First-principles data

amorphous In-Ga-Zn oxide (In:Ga:Zn = 2:1:3), In atom (bonded to 4 O; 3.44 Å from the defect) at interstitial H (charge -1; as H on metal; nearest metals Zn at 1.9 Å, In at 1.9 Å, Zn at 2.1 Å, Zn at 2.2 Å and In at 3.4 Å); r2SCAN (remark: not checked against measurements; a learned potential made the glass; usually not the lowest form at this charge; includes a lasting rearrangement of the glass; without the cell's charged background, about 0.2 eV higher per unit of positive charge; with the core hole its sign may differ); initial-state In 1s binding-energy shift (relative to its element's mean in the defect-free film) 0.63 eV; initial-state In 1s binding-energy shift (relative to the same atom without the defect) -0.11 eV
amorphous InGaZnO_x (In/Ga/Zn molar ratio 3/1/1), In atom (bonded to 6 O; 3.39 Å from the defect) at interstitial H (charge -1; as H on metal; nearest metals Zn at 1.7 Å, In at 1.8 Å, Zn at 2.8 Å, Ga at 3.1 Å and In at 3.2 Å); r2SCAN (remark: not checked against measurements; a learned potential made the glass; usually not the lowest form at this charge; without the cell's charged background, about 0.2 eV higher per unit of positive charge; with the core hole its sign may differ); initial-state In 1s binding-energy shift (relative to its element's mean in the defect-free film) -0.16 eV; initial-state In 1s binding-energy shift (relative to the same atom without the defect) -0.02 eV
amorphous InGaZnO_x (In/Ga/Zn molar ratio 5/1/6), In atom (bonded to 6 O; 2.66 Å from the defect) at an O vacancy with one H 3.7 Å away (charge -1; as H on metal; the missing O was bonded to 2 In and 2 Zn; the metals nearest to the vacant site are Zn at 1.8 Å, In at 2.0 Å, Zn at 2.3 Å, In at 2.7 Å and In at 3.4 Å); r2SCAN (remark: not checked against measurements; a learned potential made the glass; it may ionize in a larger cell; metals trap two of the electrons, and in HSE06 such forms are almost never as stable as charge +1; without the cell's charged background, about 0.2 eV higher per unit of positive charge; with the core hole its sign may differ); initial-state In 1s binding-energy shift (relative to its element's mean in the defect-free film) 0.03 eV; initial-state In 1s binding-energy shift (relative to the same atom without the defect) -0.01 eV
amorphous ternary oxide containing indium and gallium in a mole ratio of 1 to 2, In atom (bonded to 6 O; to 5 O without the defect; 3.56 Å from the defect) at interstitial H (charge -1; as a hydroxyl; nearest metals Ga at 2.3 Å, In at 2.5 Å, In at 2.5 Å, In at 2.8 Å and Ga at 3.1 Å); r2SCAN (remark: not checked against measurements; a learned potential made the glass; metals trap two of the electrons, and in HSE06 such forms are almost never as stable as charge +1; includes a lasting rearrangement of the glass; without the cell's charged background, about 0.2 eV higher per unit of positive charge; with the core hole its sign may differ); initial-state In 1s binding-energy shift (relative to its element's mean in the defect-free film) -0.33 eV; initial-state In 1s binding-energy shift (relative to the same atom without the defect) 0.12 eV
amorphous ternary oxide containing indium and gallium in a mole ratio of 2 to 1, In atom (bonded to 6 O; 3.77 Å from the defect) at an O vacancy (charge +2; the missing O was bonded to 1 In and 2 Ga; nearest metals Ga at 2.1 Å, Ga at 2.2 Å, In at 2.3 Å, Ga at 3.2 Å and In at 3.5 Å); r2SCAN (remark: not checked against measurements; a learned potential made the glass; without the cell's charged background, about 0.2 eV higher per unit of positive charge; with the core hole its sign may differ); initial-state In 1s binding-energy shift (relative to its element's mean in the defect-free film) 0.07 eV; initial-state In 1s binding-energy shift (relative to the same atom without the defect) 0.36 eV
amorphous ternary oxide containing indium and zinc in a mole ratio of 2 to 1, In atom (bonded to 5 O; 2.83 Å from the defect) at an O vacancy (charge +2; the missing O was bonded to 3 In and 1 Zn; nearest metals In at 2.3 Å, In at 2.5 Å, In at 2.6 Å, In at 2.8 Å and Zn at 2.9 Å); r2SCAN (remark: not checked against measurements; a learned potential made the glass; includes a lasting rearrangement of the glass; without the cell's charged background, about 0.2 eV higher per unit of positive charge; with the core hole its sign may differ); initial-state In 1s binding-energy shift (relative to its element's mean in the defect-free film) -0.03 eV; initial-state In 1s binding-energy shift (relative to the same atom without the defect) -0.41 eV
amorphous InGaZnO_x (In/Ga/Zn molar ratio 4/2/3), In atom (bonded to 6 O; 3.75 Å from the defect) at interstitial H (charge +1; as a hydroxyl; nearest metals In at 2.6 Å, In at 2.7 Å, In at 2.8 Å, In at 2.9 Å and Ga at 3.1 Å); r2SCAN (remark: not checked against measurements; a learned potential made the glass; without the cell's charged background, about 0.2 eV higher per unit of positive charge; with the core hole its sign may differ); initial-state In 1s binding-energy shift (relative to its element's mean in the defect-free film) 0.11 eV; initial-state In 1s binding-energy shift (relative to the same atom without the defect) 0.18 eV
amorphous In-Ga-Zn oxide (In:Ga:Zn = 4:1:1), In atom (bonded to 6 O; to 5 O without the defect; 2.51 Å from the defect) at interstitial H (charge -1; as a hydroxyl; nearest metals In at 2.4 Å, Ga at 2.5 Å, In at 2.5 Å, In at 2.6 Å and Zn at 2.7 Å); r2SCAN (remark: not checked against measurements; a learned potential made the glass; it may ionize in a larger cell; metals trap two of the electrons, and in HSE06 such forms are almost never as stable as charge +1; includes a lasting rearrangement of the glass; without the cell's charged background, about 0.2 eV higher per unit of positive charge; with the core hole its sign may differ); initial-state In 1s binding-energy shift (relative to its element's mean in the defect-free film) 0.13 eV; initial-state In 1s binding-energy shift (relative to the same atom without the defect) 0.10 eV
amorphous In2O3, In atom (bonded to 6 O; 3.95 Å from the defect) at an O vacancy (charge +2; the missing O was bonded to 3 In; nearest metals In at 2.1 Å, In at 2.2 Å, In at 2.5 Å, In at 3.4 Å and In at 3.8 Å); r2SCAN (remark: not checked against measurements; a learned potential made the glass; without the cell's charged background, about 0.2 eV higher per unit of positive charge; with the core hole its sign may differ); initial-state In 1s binding-energy shift (relative to its element's mean in the defect-free film) -0.59 eV; initial-state In 1s binding-energy shift (relative to the same atom without the defect) 0.04 eV
amorphous InGaZnO_x (In/Ga/Zn molar ratio 1/1/4), In atom (bonded to 5 O; 3.68 Å from the defect) at an O vacancy holding one H (charge -1; as H on metal; the missing O was bonded to 1 Ga and 2 Zn; nearest metals Ga at 1.6 Å, Zn at 1.7 Å, Zn at 2.3 Å, Zn at 3.1 Å and Zn at 3.2 Å); r2SCAN (remark: not checked against measurements; a learned potential made the glass; metals trap two of the electrons, and in HSE06 such forms are almost never as stable as charge +1; without the cell's charged background, about 0.2 eV higher per unit of positive charge; with the core hole its sign may differ); initial-state In 1s binding-energy shift (relative to its element's mean in the defect-free film) 0.10 eV; initial-state In 1s binding-energy shift (relative to the same atom without the defect) 0.01 eV
a-InGaZnO₄ model prepared by cooling at 3 K/ps, In atom (bonded to 6 O; 3.66 Å from the defect) at interstitial H (charge +1; as a hydroxyl; nearest metals Zn at 2.3 Å, Zn at 2.4 Å, Zn at 2.5 Å, Ga at 2.6 Å and In at 2.9 Å); r2SCAN (remark: not checked against measurements; a learned potential made the glass; includes a lasting rearrangement of the glass; without the cell's charged background, about 0.2 eV higher per unit of positive charge; with the core hole its sign may differ); initial-state In 1s binding-energy shift (relative to its element's mean in the defect-free film) -0.28 eV; initial-state In 1s binding-energy shift (relative to the same atom without the defect) -0.04 eV
amorphous ternary oxide containing indium and zinc in a mole ratio of 1 to 2, In atom (bonded to 6 O; 3.80 Å from the defect) at an O vacancy holding one H (charge +1; as H on metal; the missing O was bonded to 2 In and 2 Zn; nearest metals Zn at 1.9 Å, In at 2.1 Å, In at 2.2 Å, Zn at 2.7 Å and Zn at 3.4 Å); r2SCAN (remark: not checked against measurements; a learned potential made the glass; includes a lasting rearrangement of the glass; without the cell's charged background, about 0.2 eV higher per unit of positive charge; with the core hole its sign may differ); initial-state In 1s binding-energy shift (relative to its element's mean in the defect-free film) -0.01 eV; initial-state In 1s binding-energy shift (relative to the same atom without the defect) 0.04 eV
amorphous InGaZnO_x (In/Ga/Zn molar ratio 2/1/1), In atom (bonded to 6 O; 3.05 Å from the defect) at interstitial H (charge -1; as a hydroxyl; nearest metals Ga at 2.2 Å, Zn at 2.3 Å, In at 2.4 Å, In at 3.0 Å and In at 3.0 Å); r2SCAN (remark: not checked against measurements; a learned potential made the glass; it may ionize in a larger cell; metals trap two of the electrons, and in HSE06 such forms are almost never as stable as charge +1; without the cell's charged background, about 0.2 eV higher per unit of positive charge; with the core hole its sign may differ); initial-state In 1s binding-energy shift (relative to its element's mean in the defect-free film) -0.39 eV; initial-state In 1s binding-energy shift (relative to the same atom without the defect) 0.24 eV
amorphous InGaZnO_x (In/Ga/Zn molar ratio 1/4/1), In atom (bonded to 5 O and 1 H; to 5 O without the defect; 1.82 Å from the defect) at interstitial H (charge -1; as H on metal; nearest metals Zn at 1.7 Å, In at 1.8 Å, Ga at 2.8 Å, Ga at 2.9 Å and Ga at 3.4 Å); r2SCAN (remark: not checked against measurements; a learned potential made the glass; usually not the lowest form at this charge; without the cell's charged background, about 0.2 eV higher per unit of positive charge; with the core hole its sign may differ); initial-state In 1s binding-energy shift (relative to its element's mean in the defect-free film) -0.28 eV; initial-state In 1s binding-energy shift (relative to the same atom without the defect) -0.46 eV
amorphous In-Ga-Zn oxide (In:Ga:Zn = 2:3:1), In atom (neighbours O at 2.05, 2.06, 2.14, 2.24, 2.48 and 2.55 Å; nearest metal Ga at 3.05 Å; 2.73 Å from the defect) at interstitial H (charge +1; as a hydroxyl; nearest metals Zn at 2.3 Å, Ga at 2.6 Å, In at 2.6 Å, In at 2.7 Å and Ga at 2.9 Å); r2SCAN (remark: not checked against measurements; a learned potential made the glass; without the cell's charged background, about 0.2 eV higher per unit of positive charge; with the core hole its sign may differ); initial-state In 1s binding-energy shift (relative to its element's mean in the defect-free film) 0.21 eV; initial-state In 1s binding-energy shift (relative to the same atom without the defect) 0.37 eV
amorphous InGaZnO_x (In/Ga/Zn molar ratio 10/1/1), In atom (bonded to 6 O; 3.32 Å from the defect) at interstitial H (charge +1; as a hydroxyl; nearest metals In at 2.6 Å, Ga at 2.7 Å, In at 2.7 Å, In at 3.3 Å and In at 3.4 Å); r2SCAN (remark: not checked against measurements; a learned potential made the glass; includes a lasting rearrangement of the glass; without the cell's charged background, about 0.2 eV higher per unit of positive charge; with the core hole its sign may differ); initial-state In 1s binding-energy shift (relative to its element's mean in the defect-free film) 0.17 eV; initial-state In 1s binding-energy shift (relative to the same atom without the defect) 0.12 eV
amorphous In-Ga-Zn oxide (In:Ga:Zn = 1:1:2), In atom (with a share of the trapped electrons; neighbours O at 2.10, 2.19, 2.20 and 2.30 Å; nearest metal Zn at 2.87 Å; 1.86 Å from the defect) at an O vacancy (charge 0; the missing O was bonded to 1 In, 1 Ga and 2 Zn; nearest metals Zn at 1.8 Å, In at 1.9 Å, Zn at 1.9 Å, Ga at 2.5 Å and Zn at 3.4 Å); r2SCAN (remark: not checked against measurements; a learned potential made the glass; with the core hole its sign may differ); initial-state In 1s binding-energy shift (relative to its element's mean in the defect-free film) 0.55 eV; initial-state In 1s binding-energy shift (relative to the same atom without the defect) 0.26 eV
amorphous ternary oxide containing indium and zinc in a mole ratio of 5 to 1, In atom (bonded to 5 O; 3.71 Å from the defect) at an O vacancy holding one H (charge +1; as H on metal; the missing O was bonded to 3 In and 1 Zn; nearest metals In at 2.1 Å, In at 2.2 Å, In at 2.6 Å, Zn at 3.3 Å and In at 3.4 Å); r2SCAN (remark: not checked against measurements; a learned potential made the glass; without the cell's charged background, about 0.2 eV higher per unit of positive charge; with the core hole its sign may differ); initial-state In 1s binding-energy shift (relative to its element's mean in the defect-free film) -0.18 eV; initial-state In 1s binding-energy shift (relative to the same atom without the defect) -0.14 eV
amorphous In-Ga-Zn oxide (In:Ga:Zn = 5:1:3), In atom (bonded to 5 O; to 6 O without the defect; 2.45 Å from the defect) at interstitial H (charge +1; as a hydroxyl; nearest metals In at 2.5 Å, Ga at 2.5 Å, Zn at 2.9 Å, In at 2.9 Å and In at 3.1 Å); r2SCAN (remark: not checked against measurements; a learned potential made the glass; includes a lasting rearrangement of the glass; without the cell's charged background, about 0.2 eV higher per unit of positive charge; with the core hole its sign may differ); initial-state In 1s binding-energy shift (relative to its element's mean in the defect-free film) 0.37 eV; initial-state In 1s binding-energy shift (relative to the same atom without the defect) -0.08 eV
amorphous InGaZnO_x (In/Ga/Zn molar ratio 3/2/1), In atom (with a share of the trapped electrons; neighbours O at 2.13, 2.13 and 2.18 Å; nearest metal Zn at 3.04 Å; 1.7 Å from the defect) at an O vacancy (charge 0; the missing O was bonded to 2 In, 1 Ga and 1 Zn; nearest metals In at 1.7 Å, Ga at 1.8 Å, Zn at 2.2 Å, In at 2.4 Å and In at 3.4 Å); r2SCAN (remark: not checked against measurements; a learned potential made the glass; with the core hole its sign may differ); initial-state In 1s binding-energy shift (relative to its element's mean in the defect-free film) 0.44 eV; initial-state In 1s binding-energy shift (relative to the same atom without the defect) 0.45 eV
amorphous ternary oxide containing indium and zinc in a mole ratio of 1 to 1, In atom (neighbours O at 2.09, 2.10, 2.15, 2.15 and 2.20 Å; nearest metal Zn at 2.99 Å; 2.35 Å from the defect) at an O vacancy (charge +2; the missing O was bonded to 4 In; nearest metals In at 2.2 Å, In at 2.3 Å, In at 2.4 Å, In at 2.8 Å and Zn at 3.2 Å); r2SCAN (remark: not checked against measurements; a learned potential made the glass; without the cell's charged background, about 0.2 eV higher per unit of positive charge; with the core hole its sign may differ); initial-state In 1s binding-energy shift (relative to its element's mean in the defect-free film) 0.32 eV; initial-state In 1s binding-energy shift (relative to the same atom without the defect) 0.63 eV
amorphous In-Ga oxide (In:Ga = 3:1), In atom (bonded to 5 O; to 6 O without the defect; 2.92 Å from the defect) at two interstitial H from a split H2 (charge 0; as one H on metal and a hydroxyl; the metals nearest to either H are In at 1.9 Å, In at 2.4 Å, Ga at 2.4 Å, In at 2.5 Å and In at 2.9 Å); r2SCAN (remark: not checked against measurements; a learned potential made the glass; with the core hole its sign may differ); initial-state In 1s binding-energy shift (relative to its element's mean in the defect-free film) 0.32 eV; initial-state In 1s binding-energy shift (relative to the same atom without the defect) 0.29 eV
amorphous ternary oxide containing indium and zinc in a mole ratio of 1 to 3, In atom (with a share of the trapped electrons; neighbours O at 2.11, 2.31, 2.34 and 2.34 Å; nearest metal Zn at 2.61 Å; 2.2 Å from the defect) at an O vacancy holding one H (charge -1; as H on metal; the missing O was bonded to 1 In and 3 Zn; nearest metals Zn at 1.9 Å, Zn at 2.1 Å, Zn at 2.1 Å, In at 2.2 Å and Zn at 3.1 Å); r2SCAN (remark: not checked against measurements; a learned potential made the glass; it may ionize in a larger cell; metals trap two of the electrons, and in HSE06 such forms are almost never as stable as charge +1; without the cell's charged background, about 0.2 eV higher per unit of positive charge; with the core hole its sign may differ); initial-state In 1s binding-energy shift (relative to its element's mean in the defect-free film) 0.34 eV; initial-state In 1s binding-energy shift (relative to the same atom without the defect) 0.01 eV
amorphous InGaZnO_x (In/Ga/Zn molar ratio 2/1/2), In atom (bonded to 5 O; 3.28 Å from the defect) at interstitial H (charge +1; as a hydroxyl; nearest metals In at 2.6 Å, Zn at 2.7 Å, In at 2.7 Å, Ga at 2.7 Å and In at 3.0 Å); r2SCAN (remark: not checked against measurements; a learned potential made the glass; without the cell's charged background, about 0.2 eV higher per unit of positive charge; with the core hole its sign may differ); initial-state In 1s binding-energy shift (relative to its element's mean in the defect-free film) 0.63 eV; initial-state In 1s binding-energy shift (relative to the same atom without the defect) 0.19 eV